Calculated properties

tetragonal In₄AlAs₅ (100) [I-4m2], t_film = 4.3 Å; GGA-PBEsol; ionization energy 5.15 eV